At the LDA level, Cu2CdSiTe3S [Pc] (remark: doubtful: it includes the strain energy of another functional's geometry) shows an energy of mixing ΔE_mix (reference states: Cu2CdSiS4 and Cu2CdSiTe4, both in space group Pmn21) of 22.79 meV per atom. According to HSE06, Cu4Cd2Si2Te3S5 [Pm, no. 6] has an energy of mixing ΔE_mix (reference states: Cu2CdSiS4 and Cu2CdSiTe4, both in space group Pmn21) of 56.65 meV per atom.